{"compound": "cubic Hg2Zn2OF6", "space_group": "Fd-3m, #227", "system": "neutral Zn vacancy, 44-atom cell, μi = μi(pure element)", "method": "HSE", "remark": "doubtful: it includes the strain energy of another functional's geometry", "defect formation enthalpy ΔHf [eV]": 8.78}
{"compound": "hexagonal Y8Te", "space_group": "P-62m, #189", "system": "neutral Xe in an interstitial position, 27-site supercell, μ_Y at the Y-rich limit", "method": "HSE", "remark": "doubtful: it includes the strain energy of another functional's geometry", "defect formation enthalpy ΔHf [eV]": 4.55}
{"compound": "tetragonal Pd5CuAs", "space_group": "P4/mmm, #123", "system": "neutral Pd vacancy (11-fold site), 28-atom cell, μi = μi(pure element)", "method": "r2SCAN-L", "remark": "doubtful: it includes the strain energy of another functional's geometry", "defect formation enthalpy ΔHf [eV]": 0.86}
{"compound": "Ti2FeIr2CuAl2", "space_group": "P-4m2", "system": "neutral Ti vacancy, 32-atom cell, from the pure elements", "method": "GGA-PBEsol", "defect formation enthalpy ΔHf [eV]": 2.98}
{"compound": "rhombohedral InAl5As6", "space_group": "R3, #146", "system": "neutral As vacancy (site 3 of 4), 24-atom cell, μi = μi(pure element)", "method": "r²SCAN", "defect formation enthalpy ΔHf [eV]": 4.75}
{"compound": "PdCu4Sb", "space_group": "F-43m", "system": "neutral Pd-on-Sb antisite, 24-atom cell, from the pure elements", "method": "rev-vdW-DF2", "remark": "doubtful: it includes the strain energy of another functional's geometry", "defect formation enthalpy ΔHf [eV]": -0.51}
{"compound": "orthorhombic Y2Sc5GaN8", "space_group": "C222, #21", "system": "neutral interstitial N, 32-atom cell, μi = μi(pure element)", "method": "GGA-PBEsol", "defect formation enthalpy ΔHf [eV]": 1.34}
{"compound": "cubic RuIr7", "space_group": "Fm-3m, #225", "system": "neutral Ru antisite on the Ir site (next to 12 Ir), 32-site supercell, μ_Ir at the Ir-rich limit", "method": "GGA-PBEsol", "defect formation enthalpy ΔHf [eV]": -0.07}
{"compound": "LuTaO4", "space_group": "P21/c", "system": "neutral Ta interstitial, 48-atom cell, from the pure elements", "method": "r2SCAN+rVV10", "defect formation enthalpy ΔHf [eV]": 5.24}
{"compound": "tetragonal LaY5Al4", "space_group": "P4/mmm, #123", "system": "neutral La vacancy, 40-atom cell, μi = μi(pure element)", "method": "GGA-PBEsol", "remark": "doubtful", "defect formation enthalpy ΔHf [eV]": 1.73}
{"compound": "rhombohedral Ti4MoC4N", "space_group": "R-3m, #166", "system": "neutral H in an interstitial position, 40-atom cell, μi = μi(pure element)", "method": "r2SCAN+D3(BJ)+SOC", "defect formation enthalpy ΔHf [eV]": 1.24}
{"compound": "monoclinic YCu4Ga8", "space_group": "C2/m, #12", "system": "neutral Cu vacancy, 26-atom cell, μi = μi(pure element)", "method": "BEEF-vdW", "remark": "doubtful: it includes the strain energy of another functional's geometry", "defect formation enthalpy ΔHf [eV]": -0.02}